DFT results

With r2SCAN+rVV10, we obtain for monoclinic AlZr3N5 in C2/m a net moment of 0.00 μB/atom.

With DFT-HSE06, we obtain for eitelite Na2Mg(CO3)2 a computed band gap of 6.61 eV.

Calculations on tetragonal Li2FeMoO4 in I-4m2 with r2SCAN+U yield a bulk modulus of 131 GPa.

With r2SCAN+rVV10, we obtain for monoclinic TcCCl7 in P21/c a density of 2.77 g/cm³, an energy above competing phases of 8 meV/atom and a cohesive energy of 3.32 eV/atom.

With DFT-r2SCAN, we obtain for tetragonal Ta4B3 in I41/amd a density of 14.67 g/cm³, an energy above competing phases of 21 meV/atom, a cohesive energy of 7.96 eV/atom and a states at Fermi level of 0.21 per eV per atom.

Calculations on MgNi3O6 in Cmmm with DFT-r2SCAN yield a volume of 9.1 Å³/atom.

Calculations on cubic CoRh3Zn4 in Im-3m with DFT-r2SCAN yield a net moment of 0.00 μB/atom.

With DFT-PBEsol, we obtain for NbV2In in Fm-3m a bulk modulus of 147 GPa.